First-principles data

With r²SCAN, we obtain for Ag12GaAl3 (P4/mmm) a reflectance at 450 nm of 68 %, a reflectance at 550 nm of 78 %, a reflectance at 633 nm of 81 % and a reflectance at 650 nm of 81 %.
Calculations on rhombohedral U3CeK3Te8 (R-3m) with r²SCAN+rVV10 yield a ΔEf of -1.29 eV per atom.